Q: What does PBEsol give for AlMg2Ca3 in P4/mmm?
A: The calculated band-gap energy is 0.00 eV.

Q: What does LDA give for a nanosheet of HfTe in P4/nmm (thickness 1 layer)?
A: The calculated band-gap energy is 0.00 eV.

Task: estimate the EV93 result for the (11-20) surface of Cu2Pt in P-3m1 (5.3 Å thick layer).
Answer: calculated band-gap energy 0.00 eV

Q: What does HSE06 give for Ti6CBi2 in I4/mmm?
A: The calculated band-gap energy is 0.00 eV.

Task: estimate the HSE06 result for AlGa2Sc4BN8 in P1.
Answer: calculated band-gap energy 2.70 eV

Q: What does HSE06 give for the (101) surface of V3Mo2Rh in P4/mmm (8.6 Å film)?
A: The calculated band-gap energy is 0.00 eV.

Q: What does HSEsol give for the (10-10) surface of Cu6La2Sr in P6/mmm (19.1 Å thick layer)?
A: The calculated band-gap energy is 0.00 eV.

Q: What does r2SCAN give for RuCr8 in I4/mmm?
A: The calculated band-gap energy is 0.00 eV.

Q: What does PBEsol give for the (100) surface of Sn2Fe4U in P4_2/mnm (3.5 Å thick layer)?
A: The calculated band-gap energy is 0.00 eV.

Task: estimate the HSE06 result for the (100) surface of FeIrPt6 in I4/mmm (3.9 Å film).
Answer: calculated band-gap energy 0.00 eV

Task: estimate the r2SCAN result for the (11-20) surface of SnHgS in P3m1 (5.9 Å thick layer).
Answer: calculated band-gap energy 1.58 eV

Task: estimate the HSE06 result for the (110) surface of CuAuPt4 in P4/mmm (9.8 Å thick layer).
Answer: calculated band-gap energy 0.00 eV